Computed values

formula  symmetry  system  functional  remark  result
HfP2  Pnma  r2SCAN structure, axes b < a < c  LAK  -  ballistic conductance per area (across the (111) plane) 0.127 ×10¹⁵ S/m²
LuAuGe  P6₃mc  r²SCAN geometry  LAK  -  ballistic conductance per area (across the (0001) plane) 0.0418 ×10¹⁵ S/m²; ballistic conductance per area (across the (10-10) plane) 0.0636 ×10¹⁵ S/m²; ballistic conductance per area (across the (11-20) plane) 0.0657 ×10¹⁵ S/m²; ballistic conductance per area (across the (10-11) plane) 0.0604 ×10¹⁵ S/m²
TaCoSi  Pnma  DFT-r2SCAN optimised structure, b_0 < a_0 < c_0  HSE  -  ballistic conductance per area (across the (001) plane) 0.133 ×10¹⁵ S/m²; ballistic conductance per area (across the (100) plane) 0.116 ×10¹⁵ S/m²; ballistic conductance per area (across the (010) plane) 0.172 ×10¹⁵ S/m²; ballistic conductance per area (across the (110) plane) 0.159 ×10¹⁵ S/m²; ballistic conductance per area (across the (101) plane) 0.127 ×10¹⁵ S/m²; ballistic conductance per area (across the (011) plane) 0.165 ×10¹⁵ S/m²
Tl2PdSe2  Pbam  r2SCAN structure, axes c < a < b  r²SCAN  without dispersion, so weakly bound layers or chains may lie too far apart; its Fermi surface is small, so slight doping could change this greatly; it has a gap, or nearly one, in some functional, so may be no metal  ballistic conductance per area (across the (001) plane) 0.0103 ×10¹⁵ S/m²; ballistic conductance per area (across the (100) plane) 0.00717 ×10¹⁵ S/m²; ballistic conductance per area (across the (010) plane) 0.0118 ×10¹⁵ S/m²; ballistic conductance per area (across the (110) plane) 0.00873 ×10¹⁵ S/m²; ballistic conductance per area (across the (101) plane) 0.00964 ×10¹⁵ S/m²; ballistic conductance per area (across the (011) plane) 0.0106 ×10¹⁵ S/m²
WC-type NbN  -  r²SCAN geometry  HSE  its Fermi surface is small, so slight doping could change this greatly  ballistic conductance per area (across the (0001) plane) 0.0242 ×10¹⁵ S/m²; ballistic conductance per area (across the (10-10) plane) 0.0355 ×10¹⁵ S/m²; ballistic conductance per area (across the (11-20) plane) 0.0355 ×10¹⁵ S/m²; ballistic conductance per area (across the (10-11) plane) 0.0313 ×10¹⁵ S/m²
YPtSi  Pnma  r2SCAN structure, axes b < a < c  GGA-PBEsol  -  ballistic conductance per area (across the (111) plane) 0.519 ×10¹⁵ S/m²
CaPtGe₂  Immm  r2SCAN-relaxed structure, a < b < c  r2SCAN + SOC  -  ballistic conductance per area (across the (111) plane) 0.389 ×10¹⁵ S/m²
Y₄RuCd  F4̄3m  r²SCAN geometry  LAK  -  ballistic conductance per area (across the (001) plane) 0.111 ×10¹⁵ S/m²; ballistic conductance per area (across the (110) plane) 0.112 ×10¹⁵ S/m²; ballistic conductance per area (across the (111) plane) 0.112 ×10¹⁵ S/m²
Pd₃Te₂  Cmcm  geometry optimized at the r²SCAN level, axis convention a < c < b  r2SCAN + SOC  -  ballistic conductance per area (across the (001) plane) 0.602 ×10¹⁵ S/m²; ballistic conductance per area (across the (100) plane) 0.584 ×10¹⁵ S/m²; ballistic conductance per area (across the (010) plane) 0.395 ×10¹⁵ S/m²; ballistic conductance per area (across the (110) plane) 0.570 ×10¹⁵ S/m²; ballistic conductance per area (across the (101) plane) 0.596 ×10¹⁵ S/m²; ballistic conductance per area (across the (011) plane) 0.580 ×10¹⁵ S/m²
B2 LuCd  -  r²SCAN geometry  r2SCAN + SOC  -  ballistic conductance per area (across the (001) plane) 0.531 ×10¹⁵ S/m²; ballistic conductance per area (across the (110) plane) 0.614 ×10¹⁵ S/m²; ballistic conductance per area (across the (111) plane) 0.642 ×10¹⁵ S/m²
La₃Ni₄Si₄  Immm  r2SCAN-relaxed structure, a < b < c  GGA-PBEsol  -  ballistic conductance per area (across the (111) plane) 0.541 ×10¹⁵ S/m²
In₅Bi₃  I4/mcm  r²SCAN geometry  GGA-PBEsol  without dispersion, so weakly bound layers or chains may lie too far apart  ballistic conductance per area (across the (001) plane) 0.348 ×10¹⁵ S/m²; ballistic conductance per area (across the (100) plane) 0.449 ×10¹⁵ S/m²; ballistic conductance per area (across the (110) plane) 0.429 ×10¹⁵ S/m²; ballistic conductance per area (across the (101) plane) 0.430 ×10¹⁵ S/m²; ballistic conductance per area (across the (111) plane) 0.428 ×10¹⁵ S/m²
CaPtSb  Pnma  DFT-r2SCAN optimised structure, b_0 < a_0 < c_0  LAK  -  ballistic conductance per area (across the (001) plane) 0.321 ×10¹⁵ S/m²; ballistic conductance per area (across the (100) plane) 0.319 ×10¹⁵ S/m²; ballistic conductance per area (across the (010) plane) 0.512 ×10¹⁵ S/m²; ballistic conductance per area (across the (110) plane) 0.460 ×10¹⁵ S/m²; ballistic conductance per area (across the (101) plane) 0.320 ×10¹⁵ S/m²; ballistic conductance per area (across the (011) plane) 0.473 ×10¹⁵ S/m²
LaRh₃Ga₂  P6/mmm  r²SCAN geometry  HSE  -  ballistic conductance per area (across the (0001) plane) 0.946 ×10¹⁵ S/m²; ballistic conductance per area (across the (10-10) plane) 0.380 ×10¹⁵ S/m²; ballistic conductance per area (across the (11-20) plane) 0.376 ×10¹⁵ S/m²; ballistic conductance per area (across the (10-11) plane) 0.833 ×10¹⁵ S/m²
LaCuGe₂  Cmcm  r2SCAN-optimized geometry with lattice parameters c < a < b  r2SCAN + SOC  -  ballistic conductance per area (across the (001) plane) 0.317 ×10¹⁵ S/m²; ballistic conductance per area (across the (100) plane) 0.339 ×10¹⁵ S/m²; ballistic conductance per area (across the (010) plane) 0.198 ×10¹⁵ S/m²; ballistic conductance per area (across the (110) plane) 0.336 ×10¹⁵ S/m²; ballistic conductance per area (across the (101) plane) 0.305 ×10¹⁵ S/m²; ballistic conductance per area (across the (011) plane) 0.315 ×10¹⁵ S/m²
ZrPtGe  Pnma  DFT-r2SCAN optimised structure, b_0 < a_0 < c_0  GGA-PBEsol  its Fermi surface is small, so slight doping could change this greatly  ballistic conductance per area (across the (111) plane) 0.0548 ×10¹⁵ S/m²
Sc₃RuC₄  Immm  r2SCAN-relaxed structure, a < b < c  r2SCAN + SOC  the lattice has imaginary phonons at 295 K in one or more functionals  ballistic conductance per area (across the (001) plane) 0.140 ×10¹⁵ S/m²; ballistic conductance per area (across the (100) plane) 0.326 ×10¹⁵ S/m²; ballistic conductance per area (across the (010) plane) 0.410 ×10¹⁵ S/m²; ballistic conductance per area (across the (110) plane) 0.324 ×10¹⁵ S/m²; ballistic conductance per area (across the (101) plane) 0.318 ×10¹⁵ S/m²; ballistic conductance per area (across the (011) plane) 0.392 ×10¹⁵ S/m²
CaNi2P2  I4/mmm  -  GGA-PBEsol  not checked against measurements  ballistic conductance per area (across the (001) plane) 0.684 ×10¹⁵ S/m²; ballistic conductance per area (across the (100) plane) 0.575 ×10¹⁵ S/m²; ballistic conductance per area (across the (110) plane) 0.575 ×10¹⁵ S/m²; ballistic conductance per area (across the (101) plane) 0.600 ×10¹⁵ S/m²; ballistic conductance per area (across the (111) plane) 0.580 ×10¹⁵ S/m²; ballistic conductance per area (mean over all planes) 0.622 ×10¹⁵ S/m²
NaAuGe  Imm2  r2SCAN-relaxed structure, a < b < c  LAK  -  ballistic conductance per area (across the (111) plane) 0.440 ×10¹⁵ S/m²
Zr₅ZnSn₃  P6₃/mcm  r²SCAN geometry  HSE  -  ballistic conductance per area (across the (0001) plane) 0.499 ×10¹⁵ S/m²; ballistic conductance per area (across the (10-10) plane) 0.213 ×10¹⁵ S/m²; ballistic conductance per area (across the (11-20) plane) 0.216 ×10¹⁵ S/m²; ballistic conductance per area (across the (10-11) plane) 0.428 ×10¹⁵ S/m²
C15 CuBe₂  -  r²SCAN geometry  HSE  -  ballistic conductance per area (across the (001) plane) 0.581 ×10¹⁵ S/m²; ballistic conductance per area (across the (110) plane) 0.569 ×10¹⁵ S/m²; ballistic conductance per area (across the (111) plane) 0.561 ×10¹⁵ S/m²
YPt₂Si  Pnma  structure relaxed with r2SCAN, axes chosen so that a > b > c  r2SCAN + SOC  -  ballistic conductance per area (across the (111) plane) 0.285 ×10¹⁵ S/m²
ScRhGe  Pnma  DFT-r2SCAN optimised structure, b_0 < a_0 < c_0  HSE  -  ballistic conductance per area (across the (111) plane) 0.230 ×10¹⁵ S/m²
La₂InGe₂  P4/mbm  r²SCAN geometry  r2SCAN + SOC  -  ballistic conductance per area (across the (001) plane) 0.415 ×10¹⁵ S/m²; ballistic conductance per area (across the (100) plane) 0.247 ×10¹⁵ S/m²; ballistic conductance per area (across the (110) plane) 0.238 ×10¹⁵ S/m²; ballistic conductance per area (across the (101) plane) 0.392 ×10¹⁵ S/m²; ballistic conductance per area (across the (111) plane) 0.371 ×10¹⁵ S/m²